| crystal | system | method | remark | result |
|---|---|---|---|---|
| bare AlN(10-10) surface | ordered monolayer of the phosphonic acid C11H25O4P (R-PO(OH)2 → RPO3H* + H*, R = 11-hydroxyundecyl, H* on a surface anion), 3.24 × 10¹⁴ molecules/cm², 1 per cell | r2SCAN+rVV10 on rev-vdW-DF2 geometries | not checked against measurements; protons moved, so the layer isn't quite the equation's product | reaction energy per molecule (from the uncoated surface and the gas, negative if favourable) -7.75 eV |
| the gas-phase ligand exchange TaH2(CH3O)3 + AlH3 → TaH3(CH3O)2 + AlH2(CH3O) | - | PBE0-D3(BJ)//ωB97X-D3(BJ) | not checked against measurements | reaction enthalpy at 298 K 7.9 kJ/mol |
| the aqueous cleavage of the Si-N bond of Si(NH2)3-N(SiH3)2 (a cluster model of silicon nitride) by OH⁻ with N(CH3)4⁺ | 3 further explicit waters, etchant at 1 mol/L, its parts already together, associative path | r2SCAN-D4/SMD//B3LYP-D4 | this method missed its lab check; no saddle was found, so a constrained structure stands in for it | Gibbs energy of the second transition state relative to the separated reactants (Si-N breaks, 25 °C) 49.0 kJ/mol |
| bare Al(111) | O atom (bonded to C and Si; O-C 1.44 Å, O-Si 1.61 Å; one of 2 alike) of intact adsorbed Si(OEt)4, coverage 0.91 per nm² | RPBE ΔSCF on r2SCAN+rVV10 geometries | not checked against measurements; the hole is probably overscreened in this small cell | core-level O 1s binding-energy shift (relative to O bonded to C and Si in gaseous Si(OEt)4, after adding the adsorbate-free surface's work function) 0.05 eV |